Within RPBE//rev-vdW-DF2, the surface reaction BH2OCH(CH2N(CH3)2)(CH3)(ads) → BHOCH(CH2N(CH3)2)(CH3)(ads) + H(ads) on Cu(111) (remark: not checked against measurements) is found to have a reaction energy (each species adsorbed separately) of -0.08 eV. Within r²SCAN+rVV10//rev-vdW-DF2, CH2CHCHC on Si-terminated tetragonal WSi2(112) (remark: the same calculation in rev-vdW-DF2 missed its lab check; the surface itself rearranges) is found to have a formation energy (against CH4(g) and H2(g)) of 3.89 eV. Within PBEsol on HSE06 geometries, a pair made of a substitutional O impurity at the C site and a Si vacancy defect (O_{C}–Vac_{Si}) in 3C-SiC in F-43m, #216 (3C polytype, charge -1, spin 1/2, about Cs symmetry, nucleus: O with 3 Si at 1.83 Å, part of the defect, 3.5 Å from the atom with the most spin) (remark: not a gapped ground state in this method) is found to have an isotropic ¹⁷O hyperfine coupling a of 13.1 MHz, an axial ¹⁷O hyperfine coupling b (A∥ = a + 2b) of -0.22 MHz, a quadrupole coupling eQVzz/h of ¹⁷O of 6.86 MHz and a net spin on the atom (in its Voronoi cell) of 0.001 electrons. wurtzite ZnO with Ga on 4.17% of the cation sites and compensating vacancies on 2.08% of the cation sites (stress-free, one quasi-random Zn45Ga2O48 cell, single domain) was studied in GGA-PBEsol (remark: not checked against measurements), where its piezoelectric constant e33 equals 1.21 C/m², its piezoelectric constant e31 equals -0.72 C/m², its piezoelectric constant e15 equals -0.47 C/m² and its piezoelectric constant e31,f of a clamped film equals -1.33 C/m². The C interstitial (C_{i}) in alpha-Al2O3 (charge +2, atom: Al with 5 O at 1.84 to 2.04 Å and 1 C at 1.98 Å, 2.0 Å from the defect) was studied in r²SCAN (remark: metastable, as the same atoms form a lower defect), where its Bader charge of Al (ground state) equals 2.49 e and its change in the Bader charge of Al (from the perfect crystal) equals -0.02 e. pseudomorphic Co/Cu(110) was studied in r²SCAN+rVV10 (remark: this method missed its lab check on wetting), where its binding energy per atom of the first monolayer against free atoms (positive if bound) equals 4.21 eV and its energy per atom to bury the first monolayer under the substrate's top layer equals -0.19 eV. Si-Si bond cleavage in SiH2(OH)-SiH2OH (a cluster model of silicon) by HF2⁻ in aqueous solution (explicit solvation by 3 further H2O, 1 mol dm⁻³ etchant, by an associative mechanism) was studied in DLPNO-CCSD(T)/CBS//B3LYP-D4 plus ωB97M-V/SMD solvation (remark: this method missed its lab check; the change with temperature is unreliable), where its log10 of the Eyring rate per bond in s⁻¹ (80 °C, 1 mol/L of etchant) equals -0.6. Within HSE06-D3//r²SCAN+rVV10, Zr(NEtMe)4 adsorbed on fluorinated wurtzite ZnO(10-10), with 11.9 F per nm² (molecular adsorption, coverage 0.50 nm⁻²) (remark: not checked against measurements; the surface is metastable, as it has a lower form; a bond of the surface opens) is found to have an adsorption energy (negative if bound) of -2.78 eV. Within LC-ωPBE-D3(BJ)/SMD//B3LYP-D4, the aqueous cleavage of the Ge-H bond of Ge(OH)3-H by OH⁻ (3 further explicit waters, etchant at 1 mol/L, associative path) (remark: this method missed its lab check; ωB97M-V's barriers for Ge and SiGe are far above those from measured etch rates) is found to have a Gibbs energy barrier at 25 °C (largest rise from the reactants or any minimum reached first) of 100.8 kJ/mol and a log10 of the Eyring rate per bond in s⁻¹ (25 °C, 1 mol/L of etchant) of -4.9. the gas-phase dissociative electron attachment e⁻ + ReO(OMe) → Re(OMe) + O⁻ was studied in CCSD(T)//ωB97X-D3(BJ) (remark: not checked against measurements; some of this molecule's thresholds have a large triples correction), where its thermochemical threshold energy at 0 K equals 5.65 eV. An O atom (neighbours Zn at 1.92 Å (which has 4 O), Zn at 1.92 Å (4 O), In at 2.24 Å (5 O), In at 2.44 Å (6 O)) in amorphous indium zinc oxide with an atomic In:Zn ratio of 1:1 (defect-free, melt-quenched sample 2) was studied in r²SCAN ΔSCF (remark: not checked against measurements; a learned potential made the glass), where its core-level O 1s binding-energy shift (relative to its element's mean in the defect-free film) equals 0.17 eV. Within HSE, a substitutional Ir impurity at the In site (Ir_{In}) in indium arsenide (InAs) (remark: a charge may not be stable; this method missed its lab check) is found to have a highest stable charge of 2 e. Within r²SCAN with half a core hole, an O atom (neighbours In at 2.09 Å (which has 5 O), In at 2.11 Å (5 O), In at 2.15 Å (5 O); 1.93 Å from the defect) at an O vacancy (charge +2; the missing O was bonded to 4 In; nearest metals In at 2.1 Å, In at 2.4 Å, In at 2.5 Å, In at 2.6 Å and Zn at 3.7 Å) in In-Ga-Zn oxide (amorphous, 5:1:3 metal atomic ratio) (smeared by 1 eV, energy axis anchored to the peak position measured for ZnO) (remark: not checked against measurements; a learned potential made the glass) is found to have a peak cross-section of the O K-edge absorption (1st of 3 peaks) of 1.08 Mb, a peak cross-section of the O K-edge absorption (2nd of 3 peaks) of 0.78 Mb and a peak cross-section of the O K-edge absorption (3rd of 3 peaks) of 0.63 Mb. Within ωB97M-V/SMD//B3LYP-D4, the third transition state in the aqueous oxidation of the Si-Ge bond of Si(SiH3)2(OH)-GeH3 (a cluster model of SiGe) by H2O2 (3 further explicit waters, etchant at 1 mol/L, multistep oxidation; at this point: Ge-O forms, Si-Ge breaks, O-O breaks and 2 H transfers) is found to have a Si-Ge Wiberg bond order (bond to the leaving group) of 0.67, an intrinsic atomic orbital charge on the central Si of 0.72 e and an intrinsic atomic orbital charge on the leaving Ge of 0.10 e. Within r²SCAN, Mg at the Σ11 (113)[1-10] symmetric tilt grain boundary in fcc Rh (substituting for Rh 1.3 Å from the boundary plane, one solute atom per 0.84 nm²) (remark: this method missed its lab check) is found to have a segregation energy from a substitutional site in bulk Rh (negative if bound) of -0.11 eV. Within HSE06-D3(BJ)//r²SCAN+rVV10, the reaction [C2H5O]* + HfI4 → I* + [C2H5O]HfI3 at a full inhibitor layer of ethanol (bound by EtOH + OH* → C2H5O* + H2O; 5.9 per nm²), less one molecule per cell, on amorphous HfO2 with 6.7 OH per nm² (1.19 nm² cell) (remark: not checked against measurements; in the adsorbed product the ligand only bridges to the surface; one patch of a glass that a learned potential made) is found to have a reaction energy (from the separated reactants to the adsorbed products) of -1.96 eV. V_Ni-V_Si divacancy in nickel silicide (NiSi2) in Fm-3m, #225 was studied in RPBE + transition-state theory with r²SCAN vibrations (remark: the same calculation in r2SCAN missed its lab check on diffusion in compounds; an unusually large prefactor, for which the harmonic approximation is untested), where its log10 of the defect's own diffusion coefficient in cm²/s at 300 °C equals -11.2. the gas-phase reaction InH2F → InH2 + F was studied in a collision-limit estimate on ωB97M-V//PBE0-D3(BJ) (remark: not checked against measurements), where its log10 of an upper bound on the high-pressure rate constant in s⁻¹ (200 °C) equals -38.3, its log10 of an upper bound on the high-pressure rate constant in s⁻¹ (300 °C) equals -28.8 and its log10 of an upper bound on the high-pressure rate constant in s⁻¹ (400 °C) equals -22.0. Within ωB97M-V//ωB97X-D3(BJ), the gas-phase dissociation SnCl2(NH2)2⁺ → SnCl2(NH2) + NH2⁺ (remark: not checked against measurements) is found to have a dissociation energy at 0 K of 4.86 eV. monoclinic (P21/c) HfO2 with Lu on 12.5% of the cation sites and Ta on 12.5% of the cation sites (stress-free, one quasi-random Hf24Lu4Ta4O64 cell) was studied in HSE06 on r²SCAN+rVV10 geometries (remark: not checked against measurements), where its energy relative to the polar Pca21 phase equals -54.9 meV per formula unit. Within r²SCAN+rVV10//rev-vdW-DF2, the reaction CH3NH* → CH3N* + H* on Si-terminated C49-TiSi2(021) (axes a < c < b) (remark: not checked against measurements) is found to have a reaction energy (each species adsorbed separately) of 0.12 eV. Within r²SCAN, an O atom (bonded to 3 In and 1 Zn; 2.71 Å from the defect) at an O vacancy holding one H (charge +1; as H on metal; the missing O was bonded to 2 In and 2 Zn; nearest metals Zn at 1.8 Å, In at 2.1 Å, In at 2.5 Å, Zn at 2.6 Å and In at 3.1 Å) in amorphous In-Ga-Zn oxide (In:Ga:Zn = 3:1:2) (remark: such values missed their lab check; a learned potential made the glass) is found to have a quadrupole coupling C_Q of ¹⁷O of -2.38 MHz and a field-gradient asymmetry η of 0.71. a-Ga2O3 with interstitial O (at a site where it rests at charge 0 as a peroxide ion, with O bonded to Ga at 2.14 Å, Ga at 2.16 Å, and O bonded to Ga at 1.84 Å, Fermi level at the conduction band minimum, against ½O2) was studied in HISS (remark: a learned potential made the glass; not checked against measurements, and a related check on crystals missed; one site in one model), where its formation energy (charge 0) equals 0.46 eV and its formation energy (charge -2) equals -3.93 eV. Within ωB97M-V//PBE0-D3(BJ), the gas-phase reaction SiH2(NEt2)2 → SiH(NEt2)2 + H is found to have a bond dissociation enthalpy at 298 K of 392.5 kJ/mol, a Gibbs energy of reaction at 298 K and 1 bar of 358 kJ/mol, a Gibbs energy of reaction at 500 K and 1 bar of 333 kJ/mol and a Gibbs energy of reaction at 700 K and 1 bar of 308 kJ/mol. Within r²SCAN+rVV10//rev-vdW-DF2, SiH3(ads) on Mo(111) (A = 1.2 nm²) (remark: a forced packing, past saturation) is found to have a mean formation energy per adsorbate (6.7 per nm², against SiH4(g) and H2(g)) of -2.77 eV. gaseous Ru(allyl)⁺ (triplet, cation of: (allyl)ruthenium) was studied in ωB97X-D3(BJ), where its Hirshfeld charge on the Ru atom equals 0.75 e, its Hirshfeld charge on the allyl ligand equals 0.25 e, its Hirshfeld spin population on the Ru atom equals 1.99 and its Hirshfeld spin population on the allyl ligand equals 0.01. Within rev-vdW-DF2//r²SCAN+rVV10, atomic O adsorbed on β-Si3N4(10-10) with 4.5 NH2 and 4.5 NH per nm² (coverage 0.76 per nm², reacted: NOH2 (with NH2 from the surface, on Si)) (remark: not checked against measurements; other products may be lower) is found to have a reactive adsorption energy from the gas (negative if exothermic) of -3.72 eV. Within HSE06 on r²SCAN geometries, an O atom (neighbours Ga at 1.80 Å (which has 4 O), Zn at 1.86 Å (3 O), Zn at 1.91 Å (4 O); 2.9 Å from the defect) at interstitial H (charge 0; as H on metal; nearest metals Zn at 1.7 Å, Zn at 2.8 Å, Ga at 3.2 Å, Ga at 3.3 Å and Ga at 3.4 Å) in amorphous gallium zinc oxide with an atomic Ga:Zn ratio of 2:1 (remark: a learned potential made the glass; this form is never the stable one in HSE06) is found to have an isotropic ¹⁷O hyperfine coupling of -4.7 MHz, a principal ¹⁷O hyperfine value (smallest in size) of 2.9 MHz, a principal ¹⁷O hyperfine value (middle in size) of 3.5 MHz and a principal ¹⁷O hyperfine value (largest in size) of -20.6 MHz. Within ωB97M-V//ωB97X-D3(BJ), the gas-phase protolysis Rh(Me-amd)(CO)2 + HCl → RhCl(CO)2 + HMe-amd (HMe-amd: N,N'-dimethylacetamidine, Me-amd: N,N'-dimethylacetamidinate) (remark: this method missed its lab check on transition metals' reaction enthalpies) is found to have a reaction enthalpy at 298 K of 43.8 kJ/mol, a Gibbs energy of reaction at 100 °C and 1 bar of 26.4 kJ/mol, a Gibbs energy of reaction at 200 °C and 1 bar of 20.9 kJ/mol, a Gibbs energy of reaction at 300 °C and 1 bar of 15.4 kJ/mol and a Gibbs energy of reaction at 400 °C and 1 bar of 9.9 kJ/mol. Hydrogen atoms inserted at random interstitial positions in cobalt silicide (CoSi2) in Fm-3m, #225 (concentration of 12.1 per 100 host sites) was studied in GGA-PBEsol (remark: not fully relaxed), where its density equals 5.00 g/cm³ and its volume change from the perfect crystal with as many sites (uncertain by 0.5 points or more) equals 2.2 %. A Ga atom (bonded to 4 O at 1.82 to 1.90 Å) in amorphous InGaZnO4 generated with a cooling rate of 3 K/ps (defect-free, melt-quenched sample 2) was studied in r²SCAN with semicore states (remark: such values missed their lab check; a learned potential made the glass; the sign means little, as η is near 1), where its quadrupole coupling C_Q of ⁷¹Ga equals -19.1 MHz. Within r²SCAN on r²SCAN+rVV10 geometries, a Cl atom (bonded to Si; accepting an H bond from N) of intact adsorbed SiHCl3 on NH2/H-terminated Si(100)-(2×1) (one of each per dimer, all NH2 on the same side of the dimer row) (θ = 0.85 nm⁻²) is found to have a Bader charge of Cl (ground state) of -0.76 e, a Bader charge of Cl (with the core hole, counting its charge) of 0.01 e and an adsorbate's gain of Bader electrons with the core hole (which overstates the charge transfer) of 0.13.